According to LDA (VWN), Co₂FeCd in Fm3̄m, no. 225 (in the unit cell of Co₂FeAl) has a magnetic moment per atom of 1.2 μB/atom. According to PBEsol+U, manganese dioxide (MnO₂) in P4₂nm, no. 102 (+3% biaxial strain parallel to (001)) has a magnetic moment per atom of 0.0 μB/atom. At the DFT (r2SCAN) level, ScVNbO₆ in P1̄, no. 2 shows a magnetic moment per atom of 0.1 μB/atom. At the DFT (r2SCAN) level, Ni3In2VO8 in R-3m shows a magnetic moment per atom of 0.5 μB/atom.